At the r2SCAN meta-GGA level, As-site Se adjacent to As-site N in zinc-blende gallium(III) arsenide in F4̄3m (charge +1, atom: N with 4 Ga at 2.03 to 2.09 Å, part of the defect) shows a net Bader charge on N in the ground state of -1.34 e.